Cu2Au5CoSc8 (#139)
functional: PET-OMat-S (machine-learned potential)
bulk modulus B: 97 GPa

V10CuAu (C2/m)
functional: PBEsol
remark: doubtful: it relaxed to a cell whose proportions differ from the given one's by over 8%
bulk modulus B: 198 GPa

ZrSbSe (#71)
functional: PET-OMAD-S (machine-learned potential)
bulk modulus B: 80 GPa

AuIr2Y3Mg3 (#189)
functional: MACE-MPA-0 (machine-learned potential)
bulk modulus B: 85 GPa

Ru3Co3TiTa (#6)
functional: SevenNet-0 (machine-learned potential)
bulk modulus B: 217 GPa

InYI6 (#5)
functional: rVV10
bulk modulus B: 14 GPa

AuMoTi2 (#123)
functional: PBEsol
bulk modulus B: 174 GPa

Au8Pt (#139)
functional: PBEsol
bulk modulus B: 186 GPa